MnZn15Ge16As24P8 (space group P1) by DFT (r2SCAN) → energy of formation -0.24 eV per atom
GdCu8Mg3AlSi3Te4Se12 (space group Pm) by DFT (r2SCAN) → energy of formation -0.61 eV per atom
Ba32Y15CuO48F16 (space group Cm) by DFT (r2SCAN) → energy of formation -3.41 eV per atom
Rb2NaNbO4 (space group Pmmn) by hybrid DFT (HSE06) → energy of formation -2.21 eV per atom
Y7Bi3O10Cl10 (space group Pm) by DFT (r2SCAN) → energy of formation -2.83 eV per atom
KPb12MoS14 (space group P1) by r²SCAN+rVV10 → energy of formation -0.70 eV per atom
Pd3Cu4 (space group R-3m) by DFT (r2SCAN) → energy of formation -0.09 eV per atom
Pb3Ti2O7 (space group Cmc21) by r²SCAN+rVV10 → energy of formation -2.34 eV per atom
HoZnPO (space group P6_3mc) by DFT (r2SCAN) → energy of formation -2.10 eV per atom
SrHf20Se12 (space group P2_1/m) by DFT (r2SCAN) → energy of formation -1.03 eV per atom
DyBO3 (space group C2/c) by DFT (r2SCAN) → energy of formation -3.40 eV per atom
Ca9(O2)(OH)16 (space group C2/m) by DFT (r2SCAN) → energy of formation -2.00 eV per atom
Hf4ZrN4 (space group I4/m) by DFT (r2SCAN) → energy of formation -1.72 eV per atom
CsAsSe6 (space group Pmn2_1) by r²SCAN+rVV10 → energy of formation -0.31 eV per atom
Hf10Ta2Be4HgSi8Te4 (space group C2/m) by r²SCAN+rVV10 → energy of formation -0.73 eV per atom
MgV2O4 (space group I4_1/a) by r²SCAN+U → energy of formation -2.70 eV per atom
K5Mo4SbO16 (space group P-1), non-spin-polarized by DFT (r2SCAN) → energy of formation -2.17 eV per atom
KSr3Ir2Ta2O12 (space group P4_2/n) by DFT (PBEsol) → energy of formation -2.37 eV per atom
xenotime-type GdAsO4 by DFT (r2SCAN) → energy of formation -2.57 eV per atom
Ti4VAl10Ge5 (space group I4/m) by DFT (r2SCAN) → energy of formation -0.34 eV per atom
HeNi2Si4 (space group R-3m), non-spin-polarized by DFT (r2SCAN) → energy of formation -0.06 eV per atom
Ni2GaAl (space group Fm-3m) by DFT (r2SCAN) → energy of formation -0.52 eV per atom
WIr8Tl (space group Cmmm) by DFT (r2SCAN) → energy of formation -0.04 eV per atom
CsLi5Nb6O12 (space group P-3) by DFT (r2SCAN) → energy of formation -2.49 eV per atom
Na6WN4 (space group P6_3mc) by r²SCANh → energy of formation -0.43 eV per atom
beta-Nb2C (space group P-31m) by DFT (r2SCAN) → energy of formation -0.57 eV per atom [expt.: Nb2C (phase not stated): formation enthalpy = -45.4 kcal/mol (298 K)]
CrZr2VN4 (space group Imma) by DFT (r2SCAN) → energy of formation -1.43 eV per atom
BiAl40N39 (space group Cm) by DFT (r2SCAN) → energy of formation -1.50 eV per atom
Sb (space group Cmce), non-spin-polarized by r²SCAN+rVV10 → energy of formation 0.04 eV per atom [expt.: Sb (amorphous, IV, explosive): formation enthalpy = 2.54 kcal/mol (298 K, relative to crystalline Sb III)]
Y2SeS2 (space group Ibca) by r²SCAN+rVV10 → energy of formation -2.33 eV per atom
Mg5OsTe36O78 (space group P3) by DFT (r2SCAN) → energy of formation -1.21 eV per atom
Ca2Rh2In (space group C2/c) by DFT (r2SCAN) → energy of formation -0.56 eV per atom